Computed values

compound & symmetry & functional & shear modulus (Hill average) [GPa] & Young's modulus (Hill average) [GPa] & elastic constant C11 [GPa] & elastic constant C12 [GPa] & elastic constant C13 [GPa] & elastic constant C33 [GPa] \\
\hline
Zr$_3$CN & R$\bar{3}$, no. 148 & PET-MAD-S 1.6 (machine-learned potential) & 104.5 & 259.3 & 303.0 & 92.37 & 99.25 & 311.7 \\
YScInN$_3$ & P3m1, no. 156 & PET-OMat-S (machine-learned potential) & 91.88 & 231.9 & 316.1 & 99.18 & 80.98 & 306.1 \\